First-principles data

LiSbO3 (space group R3c) by r²SCAN → density 5.74 g/cm³, energy above competing phases 20 meV/atom, cohesive energy 4.36 eV/atom